Simulation summary

At the DFT (r2SCAN) level, AcHF4 (Cmcm) shows a distance to the next valence band of 0.00 eV.
At the r2SCAN+rVV10 level, ordered Cs0.8Rb0.2H (R-3m, #166) shows a distance to the next valence band of 0.10 eV.
According to r2SCAN+rVV10, C10H17NO5S (P-1) has a distance to the next valence band of 0.07 eV.
At the DFT (r2SCAN) level, LaBi3V4O16 (C222, #21) shows a distance to the next valence band of 0.12 eV.
At the r2SCAN+rVV10 level, C14H18N12O8Zn (P-1, #2) shows a distance to the next valence band of 0.07 eV.
According to DFT (r2SCAN), Na3LiCe3S8 (R-3m, #166) has a distance to the next valence band of 0.06 eV.
According to r2SCAN+rVV10, C14H10O10 (P-1, #2) has a distance to the next valence band of 0.41 eV.
At the DFT (r2SCAN) level, SrGeN2 (I-42d, #122) shows a distance to the next valence band of 0.34 eV.
At the DFT (r2SCAN) level, RbSr(BH4)3 (Pna21, #33) shows a distance to the next valence band of 0.00 eV.
At the r2SCAN+rVV10 level, Fr4Ca3Br10 (I4/mmm, #139) shows a distance to the next valence band of 0.00 eV.
At the DFT (r2SCAN) level, Ba2HoO3Cl (P4/nmm, #129) shows a distance to the next valence band of 0.00 eV.
According to r2SCAN+rVV10, CsRbSiSeS2 (C2/m, #12) has a distance to the next valence band of 0.05 eV.